Calculated properties

| compound | system | method | remark | net number of Hf atoms deposited per unit area per cycle at 100 °C [atoms/nm²] | net number of Si atoms deposited per unit area per cycle at 100 °C [atoms/nm²] |
|---|---|---|---|---|---|
| thermal ALD of HfSi on Si-terminated HfSi(210) (axes b < c < a) from Hf(N(CH3)2)3Cp, then Si2H6 | doses: 10 Pa for 2 s then 100 Pa for 10 s, with 5 s purges | a mean-field microkinetic model on optB88-vdW//rev-vdW-DF2 (worse than guessing on published processes) | this model missed its lab check; the model has no sink for the precursor's carbon, so any that stays limits growth; no growth of HfSi, with solid C favoured; that may be false, as this functional puts deposition too far uphill | 0.00 | 0.00 |